Calculated properties

## N3 Sc1 W1(0 1 0) slab (space group P2_1/m, No. 11), d_slab = 6.9 Å
DFT (r2SCAN) results
surface formation energy: 1.44 J/m2

## Fe2 Mn5 Ni3(1 1 0) slab (space group P4/mmm, No. 123), d_slab = 8.1 Å
MEAM (force field) results
surface formation energy: 1.33 J/m2

## Br4 I1 Tl5(1 0 0) slab (space group C2/m, No. 12), d_slab = 6.8 Å
DFT (r2SCAN) results
surface formation energy: 0.20 J/m2

## Ni2 Sc2 Zn1(0 1 0) slab (space group Immm, No. 71), d_slab = 5.1 Å
SevenNet-l3i5 (machine-learned potential) results
surface formation energy: 1.37 J/m2

## Cd6 S5 Te1(1 0 0) slab (space group C2, No. 5), d_slab = 6.3 Å
WC results
remark: doubtful: it includes the strain energy of another functional's geometry
surface formation energy: 0.50 J/m2

## As2 Ca6 Ni1(10-10) slab (space group P-62m, No. 189), d_slab = 6.8 Å
DFT (LDA) results
remark: doubtful: it includes the strain energy of another functional's geometry
surface formation energy: 0.63 J/m2

## Ba1 Sc1 Si1(1 0 1) slab (space group P4/nmm, No. 129), d_slab = 8.0 Å
DFT (r2SCAN) results
surface formation energy: 0.90 J/m2

## Ag1 Cs2 F6 Sc1(1 1 0) slab (space group Fm-3m, No. 225), d_slab = 9.5 Å
r2SCAN+rVV10 results
surface formation energy: 0.49 J/m2

## C3 Ta2 Y2(0 0 1) slab (space group C2/m, No. 12), d_slab = 16.3 Å
HSE12s results
remark: doubtful: it includes the strain energy of another functional's geometry
surface formation energy: 1.97 J/m2

## La3ZnIn2 (space group P4/mmm), (101) surface, 10.8 Å film
DFT-PBEsol results
surface formation energy: 1.09 J/m2

## Ni4 P2 Sr1(0 0 1) slab (space group P4_2/mnm, No. 136), d_slab = 5.2 Å
DFT (r2SCAN) results
surface formation energy: 1.33 J/m2

## Ba1 Cu1 Si1(1 0 0) slab (space group P4/nmm, No. 129), d_slab = 8.3 Å
HSE12+SOC results
remark: doubtful: it includes the strain energy of another functional's geometry
surface formation energy: 0.68 J/m2